First-principles data

Task: estimate the r2SCAN result for Ca4TeSBr2 (No. 10).
Answer: mean distance from Br to its 6 nearest neighbours 3.112 Å

Task: estimate the r2SCAN result for Ba4RhAsBrCl (P2/m).
Answer: mean distance from Br to its 6 nearest neighbours 3.513 Å and mean distance from Cl to its 6 nearest neighbours 3.413 Å

Task: estimate the PBEsol result for TlIn4I2Br3 (Imm2).
Answer: mean distance from Br to its 6 nearest neighbours 3.285 Å

Task: estimate the r2SCAN result for CsRb2InBr4 (P2/m).
Answer: mean distance from Br to its 6 nearest neighbours 3.480 Å

Q: What does r2SCAN give for Na4Ag2Br3Cl3 (Amm2)?
A: The mean distance from Br to its 6 nearest neighbours is 2.893 Å.